Simulation summary

Zr2CoNiBi2 in P-4m2 by optB88-vdW => density of electronic states g(E) within roughly 0.2 eV on either side of the Fermi level 0.524 states/eV per atom
ordered Sn$_{0.125}$Ge$_{0.25}$Si$_{0.625}$ in Pmm2 by PBE0 => theoretical energy band gap 1.52 eV